DFT results

monoclinic zirconium(IV) oxide (space group P2$_1$/c), pair made of the oxygen vacancy and a niobium dopant on a zirconium site, charge 0, spin 1/2, on the O site with 4 Zr at a mean 2.21 Å, about C1 symmetry, nucleus: Zr with 6 O at 2.04 to 2.25 Å, 3.46 Å from the atom with the most spin by DD-PBE0 on HSE06 geometries (remark: hardly checked against measurements for such a metal; the isotropic part lacks core polarization) → axial ⁹¹Zr hyperfine coupling b (A∥ = a + 2b) -0.96 MHz
ordered Hf$_{0.5}$Zr$_{0.5}$O$_2$ (space group Pc), pair made of a titanium dopant on a hafnium site and a strontium dopant on a hafnium site, polar orthorhombic phase, Hf and Zr in alternate (001) planes, charge -1, spin 1/2, about C1 symmetry, nucleus: Zr with 7 O at 2.02 to 2.40 Å, 2.1 Å from the atom with the most spin by HSE06 hybrid DFT (remark: this charge is never the stable one; the isotropic part lacks core polarization) → axial ⁹¹Zr hyperfine coupling b (A∥ = a + 2b) 0.87 MHz